First-principles data

Ta3VPt4 (space group Fmm2) was studied in DFT-HSE06, where its calculated E_gap equals 0.00 eV. A (110) surface slab of MnPt2Al (ca. 12 Å thick, outermost aluminum exchanged for zinc) was studied in DFT-r2SCAN, where its calculated E_gap equals 0.00 eV.